Q: What does RPBE//rev-vdW-DF2 give for bromine transfer from adsorbed SiBr3N(CH3)2 to the Si-terminated (10-11) surface of hexagonal MoSi2 to form adsorbed SiBr2N(CH3)2 (remark: not checked against measurements; the surface itself rearranges)?
A: The reaction energy with each species adsorbed separately is -0.60 eV.